{"compound": "ordered Ga0.75Al0.25P", "space_group": "P-43m", "method": "r2SCAN", "C11 [GPa]": 141, "C12 [GPa]": 62.1, "C44 [GPa]": 71.1}
{"compound": "Mg5MnSe6", "space_group": "C2/m", "method": "r2SCAN", "C44 [GPa]": 44.5, "C55 [GPa]": 44.5, "C66 [GPa]": 45.5, "C15 [GPa]": 1.4, "C25 [GPa]": -1.5, "C35 [GPa]": -0.1}
{"compound": "V5Al4", "space_group": "I4/mmm", "method": "r2SCAN", "C11 [GPa]": 204, "C12 [GPa]": 77.1, "C13 [GPa]": 105, "C33 [GPa]": 181, "C44 [GPa]": 135, "C66 [GPa]": 83.8}
{"compound": "Mg3Au3Al2", "space_group": "P6_3/mcm", "method": "r2SCAN", "C11 [GPa]": 149, "C12 [GPa]": 72.1, "C13 [GPa]": 59.3, "C33 [GPa]": 158, "C44 [GPa]": 39.1}